Simulation summary

## TiCo6Al6 in No. 71
EAM (force field) results
remark: without LO-TO splitting
highest optical phonon frequency at Γ: 347 cm-1

## IrGe in C2/m
SevenNet-l3i5 (machine-learned potential) results
remark: without LO-TO splitting
highest optical phonon frequency at Γ: 256 cm-1

## Au3TaTe4 in No. 111
MACE-MPA-0 (machine-learned potential) results
remark: doubtful: it relaxed to a cell whose proportions differ from the given one's by over 8%; without LO-TO splitting
highest optical phonon frequency at Γ: 174 cm-1

## HfPt2P2 in P-3m1
PET-OMat-S (machine-learned potential) results
remark: without LO-TO splitting
highest optical phonon frequency at Γ: 320 cm-1